When Sc on Ga's site next to interstitial N in wurtzite GaN in P63mc (charge -1, C1 symmetry, local vibrational mode: the highest of 5, an asymmetric N-N-Ga stretch) is calculated with r²SCAN (remark: the structure may be metastable in r2SCAN), the share of the mode's kinetic energy (on the defect's N) is 0.66, the share of the mode's kinetic energy (on an N 1.45 Å from the defect's N) is 0.31 and the angle of the motion from the c axis (for the defect's N) is 63 degrees.